- one added water molecule (whole or as two hydroxyls) in amorphous In-Ga oxide (In:Ga = 3:1), charge 0, as two hydroxyls, with O bonded to Ga at 2.17 Å, In at 2.21 Å, In at 2.29 Å, and O bonded to In at 2.16 Å, In at 2.19 Å, In at 2.35 Å: r²SCAN (remark: a learned potential made the glass) wavenumber of the highest harmonic normal mode of the defect in a frozen host 3647 cm^-1, average net Bader charge on that O -1.29 e
- gas-phase dissociative ionization e⁻ + Zn(allyl)Me → Zn(allyl) + CH3⁺ + 2 e⁻: B2GP-PLYP-D3(BJ)//ωB97X-D3(BJ) (remark: not checked against measurements) thermodynamic energy threshold E_thr at 0 K 12.73 eV